First-principles data

compound; system; functional; remark; result
Ru(0001) with 8.9 F/nm² on the terrace; etch step *RuF3 + *F → RuF4(g) (the Ru is an adatom, and takes F from the terrace), 1.01 nm² cell; RPBE//r²SCAN+rVV10; "not checked against measurements; the path was followed in a higher electronic state"; reaction energy with the adsorbed products as the final state -0.41 eV
amorphous SiO2 bearing 4.1 fluorine atoms per square nanometer; reaction MoCl5 → MoCl4* + Cl*, 1.45 nm² cell; optB88-vdW//r²SCAN+rVV10; "not checked against measurements; one patch of a glass that a learned potential made; the slab has a lower form"; final-state energy with products adsorbed, relative to reactants at infinite separation -1.04 eV